Q: What does r2SCAN meta-GGA give for triclinic Lu2ZrO5 (space group P-1)?
A: The density is 8.34 g/cm³, the energy above competing phases is 17 meV/atom and the cohesive energy is 7.38 eV/atom.

Task: estimate the SCAN result for orthorhombic magnesium metasilicate (space group Fddd).
Answer: density 3.59 g/cm³
In experiments on MgSiO3 (phase not stated), the density is 3.192 g/cm³ (298 K, monoclinic crystals).

Q: What does r2SCAN meta-GGA give for orthorhombic BiAlO3 (space group Pnma) (without spin polarization)?
A: The density is 7.07 g/cm³ and the cohesive energy is 5.06 eV/atom.
Experimentally, BiAlO3 (perovskite, R3c) has a density of 8.201 g/cm³ (from unit-cell volume).

Q: What does r2SCAN meta-GGA give for orthorhombic platinum sesquioxide (space group Cmce)?
A: The density is 12.89 g/cm³, the energy above competing phases is 15 meV/atom and the cohesive energy is 4.55 eV/atom.

Q: What does r2SCAN meta-GGA give for orthorhombic MnGa2Si3 (space group Pmm2)?
A: The density is 4.36 g/cm³, the energy above competing phases is 64 meV/atom, the cohesive energy is 3.87 eV/atom and the states at Fermi level is 0.22 per eV per atom.

Q: What does r²SCAN+rVV10 give for hexagonal NaAuTe (space group P63/mmc)?
A: The density is 7.47 g/cm³, the cohesive energy is 3.05 eV/atom and the states at Fermi level is 0.029 per eV per atom.

Q: What does r2SCAN meta-GGA give for rhombohedral Ta4Mo2C5 (space group R-3m)?
A: The density is 12.76 g/cm³, the energy above competing phases is 20 meV/atom, the cohesive energy is 7.90 eV/atom and the states at Fermi level is 0.33 per eV per atom.

Task: estimate the r2SCAN meta-GGA result for In2HfO5 (space group P1).
Answer: density 8.13 g/cm³, energy above competing phases 73 meV/atom and cohesive energy 5.68 eV/atom

Q: What does r2SCAN meta-GGA give for monoclinic YSbO4 (space group P2/c)?
A: The density is 6.02 g/cm³, the energy above competing phases is 26 meV/atom and the cohesive energy is 5.61 eV/atom.

Task: estimate the r²SCAN+U result for rhombohedral scandia (space group R-3c).
Answer: density 3.92 g/cm³
Experimentally, Sc2O3 (cubic, Ia-3) has a density of 3860 kg/m³.

Q: What does r²SCAN+rVV10 give for monoclinic Cu2HgRuSe4 (space group P2/m)?
A: The density is 7.92 g/cm³, the energy above competing phases is 147 meV/atom, the cohesive energy is 3.49 eV/atom and the states at Fermi level is 0.23 per eV per atom.

Q: What does r2SCAN meta-GGA give for triclinic Cu5O4F (space group P1)?
A: The density is 6.06 g/cm³, the energy above competing phases is 33 meV/atom and the cohesive energy is 4.03 eV/atom.

Task: estimate the r2SCAN meta-GGA result for tetragonal Ba4Ti3TaO12 (space group P4/mmm).
Answer: density 6.78 g/cm³, energy above competing phases 4 meV/atom, cohesive energy 6.59 eV/atom and states at Fermi level 0.22 per eV per atom

Task: estimate the r2SCAN meta-GGA result for rhombohedral Be4BP (space group R-3m).
Answer: density 2.23 g/cm³, cohesive energy 4.26 eV/atom and states at Fermi level 0.031 per eV per atom

Task: estimate the r2SCAN meta-GGA result for monoclinic Ir4B (space group P21/m).
Answer: density 19.75 g/cm³, energy above competing phases 12 meV/atom, cohesive energy 7.05 eV/atom and states at Fermi level 0.58 per eV per atom

Q: What does r²SCAN+D4 give for C16H8N4Se (space group P21)?
A: The density is 1.83 g/cm³ and the energy above competing phases is 279 meV/atom.